According to HSEsol, monoclinic ordered WVS3.5Se0.5 [Pm, No. 6] has a computed band gap of 0.00 eV. At the PBE+D3(BJ) level, MgSnO2 [P4mm] (at 6 GPa) shows a computed band gap of 0.66 eV.